DFT results

r2SCAN gives the 6 Ga atoms in amorphous indium gallium zinc oxide with an atomic ratio of In:Ga:Zn = 5:1:6 (sample 7, generated by quenching, no defect introduced) (remark: not checked against measurements; a learned potential made the glass) an average initial-state Ga 1s binding energy shift of the 6 atoms coordinated by 4 O, relative to the average over all Ga atoms of 0.00 eV.
r2SCAN gives the 12 Ga atoms in amorphous Ga-Zn-O with Ga:Zn = 1:5 (sample 6, generated by quenching, no defect introduced) (remark: not checked against measurements; a learned potential made the glass) an average initial-state Ga 1s binding energy shift of the 8 atoms coordinated by 4 O, relative to the average over all Ga atoms of -0.06 eV and an average initial-state Ga 1s binding energy shift of the 4 atoms coordinated by 5 O, relative to the average over all Ga atoms of 0.12 eV.